Computed values

* clean Co(0001) surface, surface Co atom (bonded to 9 Co, and to C and Al of the adsorbate; 0.1 Å above the adsorbate-free surface's top heavy atom) beside intact adsorbed AlMe2Cl, θ = 1.19 nm⁻²: PBEsol ΔSCF on r2SCAN+rVV10 geometries (remark: its lab check passed, but had no case like this; partly dissociated, with a bond stretched by over 18%; at best metastable, as a reacted form is lower; about the mean of a spin-split line) Co 2p3/2 binding energy shift relative to the substrate peak -0.03 eV